First-principles data

With HSE06-D3//r2SCAN+rVV10, we obtain for Ti(NMe2)4 adsorbed on Ge(100)-(2×1), with one OH and one H on each dimer, and every OH on the same side of the row (non-dissociative adsorption, θ = 0.78 nm⁻²) (remark: not checked against measurements; at best metastable, as a reacted form is lower in r2SCAN+rVV10) a binding energy to the surface (negative if bound) of -0.94 eV.
With LDA, we obtain for a parallel bilayer of GaSe-type AlSe on PtSe2 midway between AbC AbbA and AbC BccB stacking (sites lettered from the bottom, anions in capitals, strained to a common lattice) (remark: not checked against measurements) an energy relative to AbC AbbA stacking of 18.65 meV per unit cell, a distance from the top atomic plane of the lower layer to the bottom atomic plane of the upper layer of 3.144 angstrom and an electrostatic potential step Δφ across the slab (vacuum above minus below) of 223.0 mV.
Calculations on an O atom (bonded to 1 Ga and 2 Zn; 3.57 Å from the defect) at interstitial H (charge +1; as a hydroxyl; nearest metals Zn at 2.4 Å, Zn at 2.5 Å, Zn at 2.6 Å, Zn at 3.2 Å and Zn at 3.2 Å) in amorphous Ga-Zn oxide (Ga:Zn = 1:2) with r²SCAN (remark: not checked against measurements; a learned potential made the glass; without the cell's charged background, about 0.2 eV higher per unit of positive charge; with the core hole its sign may differ) yield an initial-state O 1s core-level binding energy shift relative to the O average in the defect-free film of -0.22 eV and a ΔEB(O 1s, initial state) with respect to the same site in the defect-free cell of 0.28 eV.
Calculations on an O atom (neighbours Ga at 1.88 Å (which has 4 O), Ga at 1.88 Å (4 O), Ga at 1.97 Å (5 O)) in amorphous Ga-Zn oxide (Ga:Zn = 1:1) (defect-free, quenched sample 5, 1 eV broadening, energy scale calibrated to ZnO's measured peak) with r2SCAN with half a core hole (remark: such values missed their lab check; a learned potential made the glass) yield an oxygen K-edge XAS onset (0.25 Mb cross-section threshold) of 532.97 eV, a centre of gravity of the oxygen K-edge X-ray absorption spectrum over 528–548 eV of 538.98 eV, an E_peak (O K-edge XAS, peak 1 of 2) of 536.4 eV and an E_peak (O K-edge XAS, 2nd of 2 peaks) of 545.5 eV.
With r²SCAN, we obtain for sigma-5 (210)[001] symmetric tilt grain boundary in fcc Ir with Ge impurity (segregation site: most open Ir, boundary area per solute atom = 0.83 nm²) (remark: this method missed its lab check) a segregation energy relative to a substitutional site in bulk Ir (negative = favorable segregation) of -0.26 eV.
With TASK, we obtain for V_Ga near the a-SiO2/a-InGaZnO4 interface (2.6 Å from interface 1 on the amorphous InGaZnO4 side) (remark: one site in one model; shallow levels aren't counted; the defect moves or rebonds away from this site; includes a wider rearrangement of the stack) an equilibrium trap charge state with EF at Ev of a-InGaZnO4 of 2 e and a stable charge state with the Fermi level at the conduction band minimum of a-InGaZnO4 of -3 e.
Calculations on a complex of a silicon dopant on a zirconium site and an interstitial hydrogen atom (Si_Zr–H_i) in monoclinic zirconia in P21/c (charge 0, spin 1/2, about C1 symmetry, nucleus: Zr with 7 O at 2.04 to 2.27 Å, 3.37 Å from the atom with the most spin) with DD-PBE0 on HSE06 geometries (remark: this charge is never the stable one; the isotropic part is numerically unsure by about 3 MHz; the isotropic part lacks core polarization) yield a ⁹¹Zr Fermi contact term A_iso of -6.86 MHz.
With ωB97M-V//r2SCAN+rVV10, we obtain for Ru(EtCp)2 adsorbed on bare Si0.5Ge0.5(100), with buckled dimers (p(2×2)) (coverage 0.82 per nm², intact) (remark: the same calculation in r2SCAN+rVV10 missed its lab check; partly dissociated, with a bond stretched by over 18%; one random arrangement of the alloy) a binding energy to the surface (negative if bound) of -1.54 eV.